Simulation summary

TaMoRh3Co3 in P-6m2, neutral H interstitial, 24-atom cell by DFT-HSE06 (remark: doubtful: the result may have an error that comes from the set-up or the analysis) → density of states within about 0.4 eV of the Fermi level 0.344 states/eV per atom
tetragonal SrSc₂In₃ in #123, Ag substitutional on In (14-fold site), 1 in 12 by HSEsol → density of states within about 0.4 eV of the Fermi level 0.480 states/eV per atom
TiAl3-type VPt₃ by DFT-PBEsol → density of states within about 0.4 eV of the Fermi level 0.952 states/eV per atom, spin polarisation near the Fermi level 17.33 %, largest spin moment on one atom 0.511 μB [experiment: VPt3 (phase not stated): ordered moment 1 μB (for V, 1.7 K, atomically ordered)]
trigonal ordered TaW₀.₅Mo₀.₅S₄ in #156, neutral Mo-on-Ta antisite (site 1 of 2), 48-atom cell by v2-sregTM → density of states within about 0.4 eV of the Fermi level 0.305 states/eV per atom